A 2D sheet of molybdenum ditelluride (MoTe₂) (-0.75% in-plane uniaxial strain perpendicular to the shortest lattice vector) was studied in DFT-LDA, where its E_strain equals 0.309 meV per atom and its in-plane uniaxial stress (+ tensile, − compressive) equals -0.677 N/m.
TiNi4Al [F-43m] (-1.6% biaxial strain in the (001) plane) was studied in CHGNet 0.3.0 (machine-learned potential), where its E_strain equals 3.660 meV per atom and its mean biaxial stress (tension positive) equals -3.024 GPa.
VNbC₂ [P-6m2] was studied in r2SCAN meta-GGA, where its volume equals 10.1 A^3/atom.
Nb₄TiCN₄ [R3m] was studied in r2SCAN+D3(BJ)-ATM, where its DOS near E_F (about ±0.2 eV) equals 0.420 states/eV per atom.
In₂Al₂As₂SbP [Pm] was studied in DFT (PBE), where its volume equals 27.2 A^3/atom.
A 2D sheet of InAlSTe₂ was studied in revPBE, where its DOS near E_F (about ±0.2 eV) equals 0.283 states/eV per atom.
Within PET-MAD-S 1.6 (machine-learned potential), SnGe₇Pb₄ [Cm] is found to have a lowest q = 0 optical phonon frequency ν_opt (minus sign if imaginary) of 23.38 1/cm.
Within DFT-LDA, HfPtS₄ [P2/m] (+1.6% uniaxial deformation along [001], cell otherwise fixed) (remark: doubtful) is found to have a harmonic mean of the directional hole effective masses of 0.624 m0.